Computed values

crystal	case	functional	remark	thermodynamic threshold energy at 0 K [eV]
gas-phase dissociative electron attachment e⁻ + CH2tBu → CH3C(CH)(CH3)2 + H⁻	parent molecule: neopentyl radical	B2GP-PLYP-D3(BJ)//ωB97X-D3(BJ)	not checked against measurements; a ground state's spin is unsure	4.06
EI fragmentation Ru(CO)5 + e⁻ → [CO]⁺ + Ru(CO)4 + 2e⁻ (gas phase)	-	B2GP-PLYP-D3(BJ)//ωB97X-D3(BJ)	not checked against measurements	15.45
gas-phase dissociative electron attachment e⁻ + SnMeBr → SnBr⁻ + CH3	-	CCSD(T)//ωB97X-D3(BJ)	not checked against measurements	0.91
the gas-phase dissociative ionization e⁻ + COS → CS⁺ + O + 2 e⁻	-	PBE0-D3(BJ)//ωB97X-D3(BJ)	not checked against measurements	18.49
gas-phase dissociative electron attachment e⁻ + AlCpCl → AlCl + Cp⁻	-	ωB97M-V//ωB97X-D3(BJ)	not checked against measurements	-0.33
dissociative attachment of a free electron to SnClI3 (gas phase, products SnClI2⁻ and I)	-	r²SCAN-D4//ωB97X-D3(BJ)	not checked against measurements	-1.62
the gas-phase dissociative electron attachment e⁻ + ScCl3 → ScCl2 + Cl⁻	-	PBE0-D3(BJ)//ωB97X-D3(BJ)	not checked against measurements	1.68
gas-phase dissociative electron attachment e⁻ + AlMe2(OSiMe3) → AlMe2 + OSiMe3⁻	-	r²SCAN-D4//ωB97X-D3(BJ)	not checked against measurements	2.83
gas-phase electron-impact dissociative ionization e + SiF(OH)2 → Si(OH)2⁺ + F + 2e	-	PBE0-D3(BJ)//ωB97X-D3(BJ)	not checked against measurements	13.51
gas-phase dissociative ionization e⁻ + AlMe3(NHMe2) → AlMe3 + HNMe2⁺ + 2 e⁻	-	B2GP-PLYP-D3(BJ)//ωB97X-D3(BJ)	not checked against measurements	9.36
gas-phase EI fragmentation pathway GeCl(NH2) + e⁻ → Ge(NH2) + Cl⁺ + 2e⁻	-	CCSD(T)//ωB97X-D3(BJ)	not checked against measurements	17.04
gas-phase dissociative electron attachment e⁻ + V(NMe2) → V + NMe2⁻	-	PBE0-D3(BJ)//ωB97X-D3(BJ)	not checked against measurements; a ground state's spin is unsure	2.90
gas-phase EI fragmentation pathway Ru(O)H2 + e⁻ → RuH2 + O⁺ + 2e⁻	-	ωB97M-V//ωB97X-D3(BJ)	not checked against measurements	18.62
gas-phase dissociative ionization e⁻ + Ru(C4H6) → Ru + 1,3-C4H6⁺ + 2 e⁻	ligand: butadiene	r²SCAN-D4//ωB97X-D3(BJ)	not checked against measurements; an atom's spin-orbit lowering may be too small	11.06
gas-phase dissociative ionization e⁻ + Cu(NMe2) → Cu + NMe2⁺ + 2 e⁻	-	PBE0-D3(BJ)//ωB97X-D3(BJ)	not checked against measurements; a ground state's spin is unsure; the ion is taken intact, though it has a lower isomer	10.38
electron-impact dissociative attachment of ZrF4(AsH3) gas forming ZrF3(AsH3) and F⁻	-	ωB97M-V//ωB97X-D3(BJ)	not checked against measurements	3.40